Compound; Symmetry; System; Theory; Remark; Result
MnPb3S2Te2; No. 166; -; PBEsol; -; formation energy from the elements -0.32 eV/atom
CoNi4Al5; No. 156; at 2 GPa; HSE06; -; "density of electronic states g(E) within roughly 0.2 eV on either side of the Fermi level 0.305 states/eV per atom; near-EF spin polarization -16.68 %; largest local magnetic moment (spin contribution) 1.806 μB"
V2CrGaO6; No. 146; -; PBEsol; -; "optical reflectivity at a wavelength of 589 nm 25.94 %; index of refraction at 589 nm 2.666; k (589 nm) 0.980; index of refraction at 193 nm 2.305; k (193 nm) 1.443"
La3Cu2Zn4; No. 12; -; PBEsol; without LO-TO splitting; highest optical phonon frequency at Γ 179 cm^-1